Simulation summary

MgAlGaSe₂Te₂ in C2, no. 5 was studied in r2SCAN, where its formation energy equals -0.84 eV per atom.